According to ωB97X-D3(BJ), gaseous SnH2(NH2)⁻ (singlet, anion of: amidodihydridotin) has a shortest central atom–ligand distance d(Sn–H) of 1.794 Å, a center-to-ligand d$_{max}$(Sn–H) of 1.814 Å, a r(Sn-N) of 2.145 Å, a θ(H–Sn–H) of 92 deg, a smallest angle subtended at tin by its hydrogen and nitrogen neighbours of 94 deg and a largest H–Sn–N bond angle of 98 deg.
According to ωB97X-D3(BJ), gaseous SnH3Me⁻ (doublet, anion of: trihydrido(methyl)tin) (remark: the ion is at best metastable) has a shortest central atom–ligand distance d(Sn–H) of 1.761 Å, a center-to-ligand d$_{max}$(Sn–H) of 1.897 Å, a r(Sn-C) of 2.199 Å, a smallest angle subtended at tin by its carbon and hydrogen neighbours of 93 deg, a largest C–Sn–H bond angle of 101 deg and a minimum H-Sn-H angle of 96 deg.
According to ωB97X-D3(BJ), gaseous SnH2(thf)⁺ (doublet, in loosely held pieces, cation of: dihydrido(tetrahydrofuran)tin) has a closest Sn-H distance of 2.558 Å and a r(Sn-O) of 2.177 Å.
At the PBE0-D3(BJ) level, gaseous SnH2(thf) (thf: tetrahydrofuran) shows a shortest Sn–H bond distance between the central atom and a ligand of 1.777 Å, a r$_{max}$(Sn–H), central atom to ligand of 1.787 Å, a d(Sn-O), centre to ligand of 2.344 Å, an IAO charge on the central Sn of 0.21 e and an atoms-in-molecules (AIM) charge of the central Sn atom of 0.84 e.